| Compound | Space group | Case | Functional | Remark | Result |
|---|---|---|---|---|---|
| Tl3GaO4Cl4 | Fmm2 | - | r2SCAN+D4 | - | mean clamped-ion dielectric constant 4.352; orientationally averaged refractive index in the long-wavelength limit 2.086 |
| In3Al2P3As2 | R3m | at 6 GPa | r²SCAN | - | calculated energy gap 1.16 eV |
| ZrWGe2Si2 | P4mm | - | MS-PBEl | - | average DOS within approximately ±0.2 eV of the Fermi level 0.289 states/eV per atom |
| In2Ga2P3As | Cmm2 | - | r2SCAN+rVV10 | - | ΔH_f -0.39 eV per atom |
| Ag4TiTe4 | I-42m | -4.5% biaxial strain in the (110) plane, other dimensions held | r²SCAN | - | mean clamped-ion dielectric constant 10.24; orientationally averaged refractive index in the long-wavelength limit 3.200 |
| TaCu2 | P6/mmm | - | LDA | - | average DOS within approximately ±0.2 eV of the Fermi level 0.325 states/eV per atom; average Fermi velocity 5.402 10⁵ m/s |
| Fr2NaBiH2F4 | I4/mmm | - | GGA-PBEsol | - | ΔH_f -1.72 eV per atom |
| Mg3Y2La | P4/mmm | - | GGA-PBEsol | - | elastic stiffness constant C33 51.52 GPa; elastic stiffness constant C44 39.87 GPa; ν_H 0.277 |
| CrMoSi4C6 | P3m1 | - | MACE-MPA-0 (machine-learned potential) | - | volume 11.0 Å3/atom |
| NaAlSnTeSe3 | P1 | at 2 GPa | GGA-PBEsol | - | static ε_r 10.4 |
| CuAsO4 | I-4 | - | PET-MAD-S 1.6 (machine-learned potential) | - | G_VRH 29.77 GPa; E_VRH 72.92 GPa; elastic stiffness constant C11 148.9 GPa; elastic stiffness constant C12 -31.56 GPa; elastic stiffness constant C13 33.23 GPa; elastic stiffness constant C33 47.19 GPa |
| Ti3Mo2Zn | P4/mmm | - | GGA-PBEsol | without LO-TO splitting | highest phonon wavenumber at q = 0 (without LO–TO splitting) 286 cm-1 |